vdW-DF2 gives SiMe3Cl adsorbed on bare WC(0001), ending in W (molecularly adsorbed at 1.14 per nm²) (remark: at best metastable, as a reacted form is lower in r2SCAN+rVV10) a shortest Cl_ads–W_surf bond distance of 3.00 Å.